Relaxed structures from a DFT study of the reaction Sn (adatom) + Si (top layer) → Sn (top layer) + Si (adatom) (an adatom's exchange into the top layer) on clean Si0.5Ge0.5(001)-2×1, strained to the lattice of Si (−2.0%)

They can include metastable forms and reference structures, such as a clean host or a free molecule. Learned potentials proposed many of the starting structures, and made any amorphous part.

A slab (Ge55H32Si57Sn), relaxed in r2SCAN+rVV10 with the first 64 atoms held:
145
Lattice="15.3748 0 0 0 15.3748 0 0 0 25" pbc="T T F"
H 1.922 0.803 6.033
H 5.766 0.766 6
H 9.609 0.803 6.033
H 13.453 0.766 6
H 1.922 3.04 6.033
H 9.609 3.04 6.033
H 5.766 3.078 6
H 13.453 3.078 6
H 1.922 4.647 6.033
H 5.766 4.647 6.033
H 9.609 4.61 6
H 13.453 4.61 6
H 1.922 6.884 6.033
H 5.766 6.884 6.033
H 9.609 6.921 6
H 13.453 6.921 6
H 1.922 8.453 6
H 5.766 8.453 6
H 9.609 8.453 6
H 13.453 8.491 6.033
H 13.453 10.728 6.033
H 1.922 10.765 6
H 5.766 10.765 6
H 9.609 10.765 6
H 1.922 12.335 6.033
H 5.766 12.335 6.033
H 9.609 12.297 6
H 13.453 12.335 6.033
H 1.922 14.571 6.033
H 5.766 14.571 6.033
H 9.609 14.609 6
H 13.453 14.571 6.033
Si 1.922 1.922 7.018
Ge 5.766 1.922 7.018
Si 9.609 1.922 7.018
Ge 13.453 1.922 7.018
Si 1.922 5.766 7.018
Si 5.766 5.766 7.018
Ge 9.609 5.766 7.018
Ge 13.453 5.766 7.018
Ge 1.922 9.609 7.018
Ge 5.766 9.609 7.018
Ge 9.609 9.609 7.018
Si 13.453 9.609 7.018
Si 1.922 13.453 7.018
Si 5.766 13.453 7.018
Ge 9.609 13.453 7.018
Si 13.453 13.453 7.018
Si 0 1.922 8.424
Ge 3.844 1.922 8.424
Si 7.687 1.922 8.424
Ge 11.531 1.922 8.424
Ge 0 5.766 8.424
Si 3.844 5.766 8.424
Ge 7.687 5.766 8.424
Ge 11.531 5.766 8.424
Ge 0 9.609 8.424
Si 3.844 9.609 8.424
Si 7.687 9.609 8.424
Si 11.531 9.609 8.424
Ge 0 13.453 8.424
Ge 3.844 13.453 8.424
Si 7.687 13.453 8.424
Si 11.531 13.453 8.424
Si 7.681 0.005 9.807
Si 15.314 0.032 9.82
Ge 7.646 3.812 9.833
Si 11.588 3.849 9.828
Ge 15.338 3.807 9.835
Si 3.886 3.865 9.786
Ge 3.831 7.688 9.814
Ge 7.656 7.719 9.841
Ge 11.546 7.718 9.836
Si 15.363 7.695 9.808
Ge 3.876 11.503 9.831
Si 7.708 11.522 9.778
Si 11.562 11.528 9.781
Si 15.362 11.531 9.821
Ge 3.842 -0.001 9.878
Ge 11.54 15.343 9.871
Si 1.851 0.033 11.146
Ge 1.975 3.814 11.15
Si 1.876 7.72 11.139
Si 1.907 11.515 11.118
Si 9.635 11.523 11.101
Si 9.567 0.001 11.197
Ge 9.639 3.769 11.159
Si 9.6 7.745 11.163
Ge 5.798 0.003 11.332
Si 13.458 0.015 11.313
Ge 5.723 3.816 11.323
Si 13.446 3.8 11.278
Ge 5.733 7.684 11.336
Ge 13.497 7.742 11.284
Ge 5.836 11.529 11.286
Ge 13.462 11.546 11.288
Si 1.924 1.895 12.532
Ge 1.893 5.795 12.532
Ge 9.485 5.792 12.48
Si 1.914 9.631 12.465
Si 9.699 9.633 12.5
Si 9.602 13.413 12.472
Ge 1.908 13.451 12.49
Si 9.58 1.889 12.59
Si 13.418 1.93 12.712
Ge 13.531 5.744 12.67
Si 13.493 13.487 12.717
Ge 5.729 5.754 12.804
Ge 5.738 9.619 12.797
Si 13.493 9.635 12.758
Ge 5.796 13.429 12.812
Ge 5.76 1.91 12.856
Ge 11.444 5.743 13.885
Ge 0.033 1.857 14.039
Si 0.112 9.54 13.998
Si 7.824 9.608 14.002
Si 3.674 9.707 14.043
Ge 11.47 13.343 14.003
Si 3.697 2.004 14.083
Ge 11.471 2.084 14.142
Si 0.061 5.903 14.116
Ge 11.502 9.649 14.112
Si 3.745 13.284 14.075
Si 7.844 13.504 14.078
Si 0.051 13.566 14.069
Ge 7.824 1.923 14.19
Ge 7.712 5.545 14.217
Ge 3.736 5.633 14.209
Si 8.682 7.601 14.8
Si 2.788 7.696 14.81
Si 8.826 11.541 14.83
Si 0.952 11.56 14.778
Si 0.922 3.886 14.855
Ge 2.859 15.321 14.884
Ge 10.511 15.371 14.906
Si 10.686 3.979 15.41
Si 10.955 7.64 15.359
Si 0.553 7.756 15.514
Si 8.231 15.313 15.554
Ge 3.223 11.497 15.662
Ge 11.084 11.538 15.707
Ge 0.475 15.365 15.689
Ge 3.19 3.749 15.75
Ge 8.237 3.758 15.847
Sn 12.402 5.67 16.537

A slab (Ge55H32Si57Sn), relaxed in r2SCAN+rVV10 with the first 64 atoms held:
145
Lattice="15.3748 0 0 0 15.3748 0 0 0 25" pbc="T T F"
H 1.922 0.803 6.033
H 5.766 0.766 6
H 9.609 0.803 6.033
H 13.453 0.766 6
H 1.922 3.04 6.033
H 9.609 3.04 6.033
H 5.766 3.078 6
H 13.453 3.078 6
H 1.922 4.647 6.033
H 5.766 4.647 6.033
H 9.609 4.61 6
H 13.453 4.61 6
H 1.922 6.884 6.033
H 5.766 6.884 6.033
H 9.609 6.921 6
H 13.453 6.921 6
H 1.922 8.453 6
H 5.766 8.453 6
H 9.609 8.453 6
H 13.453 8.491 6.033
H 13.453 10.728 6.033
H 1.922 10.765 6
H 5.766 10.765 6
H 9.609 10.765 6
H 1.922 12.335 6.033
H 5.766 12.335 6.033
H 9.609 12.297 6
H 13.453 12.335 6.033
H 1.922 14.571 6.033
H 5.766 14.571 6.033
H 9.609 14.609 6
H 13.453 14.571 6.033
Si 1.922 1.922 7.018
Ge 5.766 1.922 7.018
Si 9.609 1.922 7.018
Ge 13.453 1.922 7.018
Si 1.922 5.766 7.018
Si 5.766 5.766 7.018
Ge 9.609 5.766 7.018
Ge 13.453 5.766 7.018
Ge 1.922 9.609 7.018
Ge 5.766 9.609 7.018
Ge 9.609 9.609 7.018
Si 13.453 9.609 7.018
Si 1.922 13.453 7.018
Si 5.766 13.453 7.018
Ge 9.609 13.453 7.018
Si 13.453 13.453 7.018
Si 0 1.922 8.424
Ge 3.844 1.922 8.424
Si 7.687 1.922 8.424
Ge 11.531 1.922 8.424
Ge 0 5.766 8.424
Si 3.844 5.766 8.424
Ge 7.687 5.766 8.424
Ge 11.531 5.766 8.424
Ge 0 9.609 8.424
Si 3.844 9.609 8.424
Si 7.687 9.609 8.424
Si 11.531 9.609 8.424
Ge 0 13.453 8.424
Ge 3.844 13.453 8.424
Si 7.687 13.453 8.424
Si 11.531 13.453 8.424
Si 15.326 0.027 9.808
Ge 7.678 3.823 9.831
Ge 15.339 3.814 9.843
Si 3.902 3.871 9.788
Si 11.607 3.85 9.815
Ge 3.817 7.689 9.827
Si 15.352 7.685 9.833
Ge 3.873 11.505 9.846
Si 7.693 11.529 9.769
Si 11.561 11.532 9.777
Si 15.37 11.535 9.819
Ge 11.537 15.336 9.847
Si 7.667 15.373 9.786
Ge 7.65 7.714 9.851
Ge 11.54 7.715 9.857
Ge 3.841 15.37 9.866
Si 1.86 0.035 11.141
Ge 1.987 3.859 11.145
Si 1.9 11.52 11.142
Si 9.62 11.537 11.073
Si 9.558 15.353 11.147
Ge 9.677 3.819 11.15
Si 1.866 7.709 11.173
Si 9.586 7.734 11.185
Si 13.438 3.837 11.289
Ge 5.758 3.864 11.317
Ge 13.483 7.683 11.335
Ge 5.838 11.517 11.303
Ge 13.47 11.524 11.275
Ge 5.791 15.371 11.313
Si 13.458 15.35 11.266
Ge 5.723 7.699 11.352
Si 2.008 1.915 12.482
Si 9.604 1.88 12.491
Si 1.901 9.635 12.491
Si 9.601 9.669 12.467
Si 9.577 13.419 12.453
Ge 1.879 13.476 12.516
Si 13.416 1.897 12.603
Ge 1.879 5.793 12.584
Ge 9.628 5.791 12.554
Si 13.489 9.615 12.744
Si 13.468 13.466 12.7
Ge 5.742 1.931 12.793
Ge 13.521 5.716 12.817
Ge 5.732 5.774 12.842
Ge 5.754 9.622 12.842
Ge 5.786 13.438 12.809
Ge 0.068 1.94 13.836
Ge 11.481 2.025 14.015
Si 0.088 9.499 14.027
Ge 11.457 9.687 14.015
Ge 11.453 13.279 13.984
Ge 7.812 1.801 14.091
Si 3.726 2.077 14.083
Si 7.835 9.551 14.059
Si 3.668 9.707 14.06
Si 3.736 13.279 14.085
Si 0.004 13.509 14.08
Si 7.834 13.546 14.069
Ge 3.729 5.623 14.236
Ge 11.505 5.63 14.195
Si 0.125 5.764 14.19
Ge 7.774 5.933 14.188
Si 2.792 7.694 14.833
Si 10.539 7.673 14.829
Si 0.938 11.511 14.818
Si 8.722 11.546 14.82
Ge 2.957 15.368 14.839
Ge 10.557 15.335 14.853
Ge 8.742 3.859 14.997
Si 0.738 3.782 15.337
Ge 0.556 0.042 15.487
Si 0.569 7.701 15.507
Si 8.339 7.811 15.601
Si 8.274 15.319 15.597
Si 11.076 3.764 15.659
Ge 3.217 11.497 15.677
Ge 11.005 11.502 15.697
Ge 3.205 3.743 15.796
Sn 14.362 2.16 16.468

A slab (Ge55H32Si57Sn), relaxed in r2SCAN+rVV10 with the first 64 atoms held:
145
Lattice="15.3748 0 0 0 15.3748 0 0 0 25" pbc="T T F"
H 1.922 0.803 6.033
H 5.766 0.766 6
H 9.609 0.803 6.033
H 13.453 0.766 6
H 1.922 3.04 6.033
H 9.609 3.04 6.033
H 5.766 3.078 6
H 13.453 3.078 6
H 1.922 4.647 6.033
H 5.766 4.647 6.033
H 9.609 4.61 6
H 13.453 4.61 6
H 1.922 6.884 6.033
H 5.766 6.884 6.033
H 9.609 6.921 6
H 13.453 6.921 6
H 1.922 8.453 6
H 5.766 8.453 6
H 9.609 8.453 6
H 13.453 8.491 6.033
H 13.453 10.728 6.033
H 1.922 10.765 6
H 5.766 10.765 6
H 9.609 10.765 6
H 1.922 12.335 6.033
H 5.766 12.335 6.033
H 9.609 12.297 6
H 13.453 12.335 6.033
H 1.922 14.571 6.033
H 5.766 14.571 6.033
H 9.609 14.609 6
H 13.453 14.571 6.033
Si 1.922 1.922 7.018
Ge 5.766 1.922 7.018
Si 9.609 1.922 7.018
Ge 13.453 1.922 7.018
Si 1.922 5.766 7.018
Si 5.766 5.766 7.018
Ge 9.609 5.766 7.018
Ge 13.453 5.766 7.018
Ge 1.922 9.609 7.018
Ge 5.766 9.609 7.018
Ge 9.609 9.609 7.018
Si 13.453 9.609 7.018
Si 1.922 13.453 7.018
Si 5.766 13.453 7.018
Ge 9.609 13.453 7.018
Si 13.453 13.453 7.018
Si 0 1.922 8.424
Ge 3.844 1.922 8.424
Si 7.687 1.922 8.424
Ge 11.531 1.922 8.424
Ge 0 5.766 8.424
Si 3.844 5.766 8.424
Ge 7.687 5.766 8.424
Ge 11.531 5.766 8.424
Ge 0 9.609 8.424
Si 3.844 9.609 8.424
Si 7.687 9.609 8.424
Si 11.531 9.609 8.424
Ge 0 13.453 8.424
Ge 3.844 13.453 8.424
Si 7.687 13.453 8.424
Si 11.531 13.453 8.424
Si 7.673 0 9.781
Si 15.322 0.027 9.811
Ge 7.684 3.817 9.838
Si 11.622 3.846 9.822
Ge 15.342 3.818 9.839
Si 3.891 3.875 9.778
Ge 3.835 7.685 9.829
Si 15.338 7.686 9.825
Ge 3.879 11.5 9.837
Si 7.696 11.531 9.773
Si 11.552 11.536 9.785
Si 15.365 11.532 9.814
Ge 7.66 7.713 9.86
Ge 11.515 7.718 9.862
Ge 11.559 15.34 9.855
Ge 3.818 15.366 9.856
Si 1.849 0.031 11.149
Ge 1.985 3.82 11.142
Si 1.865 7.718 11.141
Si 1.904 11.51 11.119
Si 9.613 11.545 11.098
Si 9.57 15.361 11.142
Ge 9.692 3.849 11.159
Si 9.577 7.723 11.228
Si 13.475 0.004 11.297
Si 13.461 3.839 11.301
Ge 5.739 3.874 11.294
Ge 13.464 7.709 11.323
Ge 5.838 11.5 11.3
Ge 13.467 11.541 11.274
Ge 5.777 15.339 11.272
Ge 5.739 7.673 11.367
Si 1.945 1.9 12.521
Si 9.696 1.887 12.474
Ge 1.913 5.791 12.536
Si 1.9 9.628 12.469
Si 9.599 9.677 12.498
Ge 1.898 13.448 12.491
Si 9.566 13.449 12.471
Ge 9.586 5.782 12.606
Ge 5.686 1.907 12.704
Si 13.478 1.927 12.664
Si 13.478 9.636 12.746
Si 13.499 13.478 12.704
Ge 13.466 5.745 12.791
Ge 5.763 9.605 12.842
Ge 5.761 13.427 12.792
Ge 5.792 5.745 12.873
Ge 7.801 1.922 13.883
Ge 0.065 1.867 14.032
Ge 11.531 2.156 14.042
Si 0.093 9.539 14.005
Si 3.669 9.692 14.035
Ge 11.458 9.723 14.046
Ge 11.463 13.318 13.975
Si 3.722 1.994 14.071
Si 0.086 5.906 14.118
Si 7.823 9.5 14.093
Si 3.732 13.269 14.074
Si 7.792 13.487 14.07
Si 0.048 13.567 14.073
Ge 3.757 5.635 14.215
Ge 11.47 5.637 14.207
Ge 7.812 5.757 14.276
Ge 10.696 0.052 14.818
Si 0.966 3.892 14.847
Si 2.787 7.689 14.824
Si 10.547 7.697 14.845
Si 8.712 11.497 14.849
Si 0.945 11.556 14.779
Ge 2.883 15.316 14.884
Si 8.356 0.018 15.361
Ge 8.581 3.728 15.506
Si 0.559 7.758 15.519
Si 8.347 7.739 15.584
Ge 0.493 0.002 15.687
Ge 3.235 3.736 15.742
Si 11.062 3.807 15.731
Ge 3.218 11.48 15.66
Ge 11 11.551 15.706
Sn 6.86 1.935 16.55

A slab (Ge55H32Si57Sn), relaxed in r2SCAN+rVV10 with the first 64 atoms held:
145
Lattice="15.3748 0 0 0 15.3748 0 0 0 25" pbc="T T F"
H 1.922 0.803 6.033
H 5.766 0.766 6
H 9.609 0.803 6.033
H 13.453 0.766 6
H 1.922 3.04 6.033
H 9.609 3.04 6.033
H 5.766 3.078 6
H 13.453 3.078 6
H 1.922 4.647 6.033
H 5.766 4.647 6.033
H 9.609 4.61 6
H 13.453 4.61 6
H 1.922 6.884 6.033
H 5.766 6.884 6.033
H 9.609 6.921 6
H 13.453 6.921 6
H 1.922 8.453 6
H 5.766 8.453 6
H 9.609 8.453 6
H 13.453 8.491 6.033
H 13.453 10.728 6.033
H 1.922 10.765 6
H 5.766 10.765 6
H 9.609 10.765 6
H 1.922 12.335 6.033
H 5.766 12.335 6.033
H 9.609 12.297 6
H 13.453 12.335 6.033
H 1.922 14.571 6.033
H 5.766 14.571 6.033
H 9.609 14.609 6
H 13.453 14.571 6.033
Si 1.922 1.922 7.018
Ge 5.766 1.922 7.018
Si 9.609 1.922 7.018
Ge 13.453 1.922 7.018
Si 1.922 5.766 7.018
Si 5.766 5.766 7.018
Ge 9.609 5.766 7.018
Ge 13.453 5.766 7.018
Ge 1.922 9.609 7.018
Ge 5.766 9.609 7.018
Ge 9.609 9.609 7.018
Si 13.453 9.609 7.018
Si 1.922 13.453 7.018
Si 5.766 13.453 7.018
Ge 9.609 13.453 7.018
Si 13.453 13.453 7.018
Si 0 1.922 8.424
Ge 3.844 1.922 8.424
Si 7.687 1.922 8.424
Ge 11.531 1.922 8.424
Ge 0 5.766 8.424
Si 3.844 5.766 8.424
Ge 7.687 5.766 8.424
Ge 11.531 5.766 8.424
Ge 0 9.609 8.424
Si 3.844 9.609 8.424
Si 7.687 9.609 8.424
Si 11.531 9.609 8.424
Ge 0 13.453 8.424
Ge 3.844 13.453 8.424
Si 7.687 13.453 8.424
Si 11.531 13.453 8.424
Si 15.315 0.028 9.816
Ge 7.686 3.826 9.847
Ge 15.334 3.814 9.844
Si 3.898 3.867 9.789
Si 11.603 3.851 9.838
Ge 3.815 7.682 9.806
Ge 7.657 7.711 9.842
Ge 11.545 7.712 9.839
Si 15.348 7.682 9.82
Ge 3.874 11.507 9.829
Si 7.693 11.532 9.764
Si 11.567 11.535 9.774
Si 15.369 11.535 9.811
Si 7.672 15.373 9.799
Ge 11.537 15.342 9.87
Ge 3.84 15.37 9.879
Si 1.848 0.027 11.146
Ge 1.981 3.809 11.144
Si 1.868 7.718 11.143
Si 1.907 11.513 11.116
Si 9.623 11.59 11.062
Ge 9.677 3.841 11.203
Si 9.6 7.75 11.164
Si 9.554 15.35 11.182
Ge 5.752 3.827 11.321
Si 13.447 3.813 11.312
Ge 5.717 7.676 11.312
Ge 13.479 7.702 11.314
Ge 5.828 11.545 11.279
Ge 13.477 11.551 11.267
Ge 5.796 15.341 11.332
Si 13.462 15.37 11.304
Si 9.669 9.696 12.396
Si 1.92 1.892 12.526
Si 9.597 1.885 12.531
Ge 1.914 5.787 12.528
Si 1.914 9.632 12.467
Ge 1.902 13.446 12.494
Si 9.557 13.421 12.508
Ge 9.607 5.861 12.601
Si 13.432 1.907 12.696
Ge 5.739 9.611 12.748
Si 13.514 9.631 12.713
Si 13.474 13.475 12.719
Ge 5.717 1.901 12.815
Ge 13.498 5.73 12.781
Ge 5.729 5.757 12.812
Ge 5.82 13.418 12.854
Si 7.857 9.63 13.852
Ge 0.035 1.852 14.046
Si 0.11 9.539 13.998
Si 3.696 9.697 14.024
Ge 11.482 9.731 13.965
Ge 11.456 13.24 14.006
Ge 7.78 1.736 14.123
Si 3.685 1.985 14.083
Ge 11.458 1.997 14.067
Si 0.104 5.902 14.122
Si 3.746 13.266 14.072
Si 7.864 13.406 14.144
Si 0.041 13.558 14.064
Ge 3.743 5.629 14.218
Ge 11.521 5.596 14.233
Ge 7.722 5.869 14.217
Si 0.953 3.874 14.848
Si 2.813 7.7 14.822
Si 10.661 7.691 14.777
Si 0.952 11.557 14.778
Ge 2.853 15.295 14.884
Ge 10.541 15.289 14.874
Ge 8.711 3.796 15.008
Si 8.533 11.438 15.279
Si 8.399 7.86 15.383
Si 0.581 7.762 15.519
Si 8.265 15.25 15.602
Si 11.017 3.749 15.688
Ge 3.235 11.475 15.653
Ge 10.996 11.454 15.716
Ge 0.472 15.354 15.689
Ge 3.211 3.733 15.752
Sn 6.871 9.798 16.493

A slab (Ge55H32Si57Sn), relaxed in r2SCAN+rVV10 with the first 64 atoms held:
145
Lattice="15.3748 0 0 0 15.3748 0 0 0 25" pbc="T T F"
H 1.922 0.803 6.033
H 5.766 0.766 6
H 9.609 0.803 6.033
H 13.453 0.766 6
H 1.922 3.04 6.033
H 9.609 3.04 6.033
H 5.766 3.078 6
H 13.453 3.078 6
H 1.922 4.647 6.033
H 5.766 4.647 6.033
H 9.609 4.61 6
H 13.453 4.61 6
H 1.922 6.884 6.033
H 5.766 6.884 6.033
H 9.609 6.921 6
H 13.453 6.921 6
H 1.922 8.453 6
H 5.766 8.453 6
H 9.609 8.453 6
H 13.453 8.491 6.033
H 13.453 10.728 6.033
H 1.922 10.765 6
H 5.766 10.765 6
H 9.609 10.765 6
H 1.922 12.335 6.033
H 5.766 12.335 6.033
H 9.609 12.297 6
H 13.453 12.335 6.033
H 1.922 14.571 6.033
H 5.766 14.571 6.033
H 9.609 14.609 6
H 13.453 14.571 6.033
Si 1.922 1.922 7.018
Ge 5.766 1.922 7.018
Si 9.609 1.922 7.018
Ge 13.453 1.922 7.018
Si 1.922 5.766 7.018
Si 5.766 5.766 7.018
Ge 9.609 5.766 7.018
Ge 13.453 5.766 7.018
Ge 1.922 9.609 7.018
Ge 5.766 9.609 7.018
Ge 9.609 9.609 7.018
Si 13.453 9.609 7.018
Si 1.922 13.453 7.018
Si 5.766 13.453 7.018
Ge 9.609 13.453 7.018
Si 13.453 13.453 7.018
Si 0 1.922 8.424
Ge 3.844 1.922 8.424
Si 7.687 1.922 8.424
Ge 11.531 1.922 8.424
Ge 0 5.766 8.424
Si 3.844 5.766 8.424
Ge 7.687 5.766 8.424
Ge 11.531 5.766 8.424
Ge 0 9.609 8.424
Si 3.844 9.609 8.424
Si 7.687 9.609 8.424
Si 11.531 9.609 8.424
Ge 0 13.453 8.424
Ge 3.844 13.453 8.424
Si 7.687 13.453 8.424
Si 11.531 13.453 8.424
Si 7.661 0 9.791
Si 15.323 0.03 9.824
Ge 7.681 3.816 9.833
Si 11.605 3.835 9.813
Ge 15.342 3.815 9.847
Si 3.904 3.866 9.791
Ge 3.846 7.696 9.807
Ge 7.659 7.715 9.845
Ge 11.521 7.724 9.835
Si 15.35 7.687 9.815
Ge 3.87 11.496 9.848
Si 7.692 11.529 9.768
Si 11.559 11.532 9.775
Si 15.368 11.528 9.819
Ge 3.815 0.003 9.884
Ge 11.555 15.346 9.87
Si 1.886 7.734 11.117
Si 1.896 11.505 11.147
Si 9.618 11.54 11.07
Si 9.557 15.358 11.15
Si 1.836 0.053 11.186
Ge 1.991 3.784 11.155
Ge 9.68 3.803 11.156
Si 9.589 7.734 11.186
Si 13.477 0.014 11.32
Ge 5.762 3.831 11.318
Si 13.434 3.785 11.284
Ge 5.738 7.699 11.342
Ge 13.463 7.724 11.284
Ge 5.838 11.524 11.302
Ge 13.467 11.549 11.272
Ge 5.779 15.37 11.317
Si 9.584 13.421 12.45
Si 9.595 1.873 12.518
Ge 2.032 5.808 12.47
Ge 9.653 5.788 12.539
Si 1.883 9.603 12.5
Si 9.598 9.672 12.464
Ge 1.895 13.448 12.506
Si 1.879 1.913 12.598
Si 13.471 1.919 12.734
Ge 13.463 5.732 12.68
Si 13.467 9.63 12.726
Si 13.492 13.478 12.713
Ge 5.696 1.912 12.824
Ge 5.793 5.761 12.805
Ge 5.775 9.621 12.83
Ge 5.775 13.438 12.815
Si 0.137 5.75 13.876
Si 0.049 9.547 14.032
Si 3.685 9.699 14.039
Ge 11.454 9.715 14.014
Ge 11.459 13.306 13.98
Ge 7.782 1.782 14.108
Si 3.671 2.001 14.118
Ge 11.469 2.047 14.051
Si 7.845 9.54 14.066
Si 3.726 13.286 14.088
Si 7.832 13.538 14.058
Si 0.036 13.567 14.085
Ge 0.048 1.951 14.151
Ge 3.808 5.558 14.204
Ge 11.533 5.644 14.187
Ge 7.811 5.918 14.171
Si 2.923 7.641 14.771
Si 10.566 7.688 14.817
Si 8.724 11.544 14.815
Si 0.934 11.563 14.804
Ge 2.828 15.317 14.9
Ge 10.544 15.351 14.865
Ge 8.739 3.838 14.991
Si 0.751 3.958 15.323
Si 0.632 7.621 15.306
Si 8.365 7.791 15.597
Si 8.261 15.298 15.601
Si 11.061 3.801 15.673
Ge 3.21 11.482 15.661
Ge 11.006 11.528 15.696
Ge 0.46 15.366 15.699
Ge 3.201 3.755 15.786
Sn 14.496 5.691 16.509

A slab (Ge55H32Si57Sn), relaxed in r2SCAN+rVV10 with the first 64 atoms held:
145
Lattice="15.3748 0 0 0 15.3748 0 0 0 25" pbc="T T F"
H 1.922 0.803 6.033
H 5.766 0.766 6
H 9.609 0.803 6.033
H 13.453 0.766 6
H 1.922 3.04 6.033
H 9.609 3.04 6.033
H 5.766 3.078 6
H 13.453 3.078 6
H 1.922 4.647 6.033
H 5.766 4.647 6.033
H 9.609 4.61 6
H 13.453 4.61 6
H 1.922 6.884 6.033
H 5.766 6.884 6.033
H 9.609 6.921 6
H 13.453 6.921 6
H 1.922 8.453 6
H 5.766 8.453 6
H 9.609 8.453 6
H 13.453 8.491 6.033
H 13.453 10.728 6.033
H 1.922 10.765 6
H 5.766 10.765 6
H 9.609 10.765 6
H 1.922 12.335 6.033
H 5.766 12.335 6.033
H 9.609 12.297 6
H 13.453 12.335 6.033
H 1.922 14.571 6.033
H 5.766 14.571 6.033
H 9.609 14.609 6
H 13.453 14.571 6.033
Si 1.922 1.922 7.018
Ge 5.766 1.922 7.018
Si 9.609 1.922 7.018
Ge 13.453 1.922 7.018
Si 1.922 5.766 7.018
Si 5.766 5.766 7.018
Ge 9.609 5.766 7.018
Ge 13.453 5.766 7.018
Ge 1.922 9.609 7.018
Ge 5.766 9.609 7.018
Ge 9.609 9.609 7.018
Si 13.453 9.609 7.018
Si 1.922 13.453 7.018
Si 5.766 13.453 7.018
Ge 9.609 13.453 7.018
Si 13.453 13.453 7.018
Si 0 1.922 8.424
Ge 3.844 1.922 8.424
Si 7.687 1.922 8.424
Ge 11.531 1.922 8.424
Ge 0 5.766 8.424
Si 3.844 5.766 8.424
Ge 7.687 5.766 8.424
Ge 11.531 5.766 8.424
Ge 0 9.609 8.424
Si 3.844 9.609 8.424
Si 7.687 9.609 8.424
Si 11.531 9.609 8.424
Ge 0 13.453 8.424
Ge 3.844 13.453 8.424
Si 7.687 13.453 8.424
Si 11.531 13.453 8.424
Si 15.326 0.024 9.825
Ge 7.677 3.819 9.838
Ge 15.333 3.813 9.842
Si 3.89 3.871 9.798
Si 11.619 3.851 9.833
Ge 3.832 7.681 9.816
Ge 7.652 7.712 9.847
Ge 11.524 7.715 9.845
Si 15.343 7.679 9.817
Ge 3.89 11.507 9.831
Si 7.702 11.533 9.763
Si 11.557 11.538 9.769
Si 15.367 11.539 9.809
Si 7.661 15.373 9.793
Ge 11.546 15.347 9.858
Ge 3.824 15.365 9.881
Si 1.867 7.652 11.126
Si 1.913 11.491 11.1
Si 9.623 11.54 11.071
Si 9.558 15.36 11.149
Ge 1.967 3.8 11.153
Ge 9.681 3.813 11.159
Si 9.583 7.738 11.186
Si 1.849 15.363 11.185
Si 13.464 0.028 11.297
Si 13.461 3.849 11.324
Ge 5.751 3.854 11.327
Ge 5.732 7.694 11.347
Ge 13.467 7.708 11.305
Ge 5.85 11.527 11.288
Ge 13.463 11.566 11.255
Ge 5.778 15.364 11.327
Si 1.928 9.583 12.383
Si 9.59 13.423 12.446
Si 1.932 1.876 12.529
Si 9.606 1.876 12.513
Ge 9.638 5.795 12.55
Si 9.607 9.674 12.469
Ge 1.934 5.756 12.574
Ge 1.93 13.382 12.553
Si 13.451 1.939 12.697
Si 13.462 9.646 12.688
Si 13.481 13.504 12.694
Ge 5.723 1.921 12.812
Ge 5.749 5.769 12.846
Ge 13.517 5.773 12.815
Ge 5.78 9.636 12.807
Ge 5.795 13.425 12.828
Si 0.101 9.622 13.862
Si 3.668 9.628 13.926
Ge 0.064 1.938 14.035
Ge 11.469 9.714 14.014
Ge 11.463 13.309 13.979
Ge 7.797 1.795 14.104
Si 3.696 2.013 14.087
Ge 11.473 2.058 14.058
Si 7.839 9.553 14.058
Si 7.851 13.546 14.065
Si 0.005 13.657 14.09
Ge 3.727 5.68 14.216
Ge 11.5 5.652 14.202
Ge 7.785 5.942 14.186
Si 0.125 5.961 14.198
Si 3.77 13.288 14.162
Si 0.88 11.636 14.688
Si 10.55 7.703 14.831
Si 8.736 11.546 14.815
Si 1.017 3.944 14.883
Ge 2.856 15.337 14.917
Ge 10.553 15.356 14.862
Ge 8.726 3.862 14.987
Si 3.169 7.773 15.229
Si 0.726 7.923 15.358
Si 8.348 7.819 15.605
Ge 3.132 11.366 15.551
Si 8.271 15.312 15.604
Ge 0.471 0.072 15.694
Si 11.032 3.803 15.684
Ge 11.02 11.528 15.693
Ge 3.271 3.767 15.763
Sn 2.253 9.011 17.373
